Calculated properties

Calculations on Ta4Ti3 (P6/mmm) with PET-MAD-S 1.6 (machine-learned potential) (remark: without LO-TO splitting) yield a highest phonon wavenumber at q = 0 (without LO–TO splitting) of 321 cm^-1.
With TPSS, we obtain for rhombohedral La5As4Sb (R-3m) a calculated electronic band gap of 0.00 eV.
Calculations on orthorhombic Pd3Au (Cmmm) with r2SCAN yield a polycrystalline transverse sound velocity of 1.657 km/s and a θ_D^el of 223.4 K.
With PBEsol, we obtain for trigonal Li2CdSTe (P3m1) a compression modulus of 34 GPa.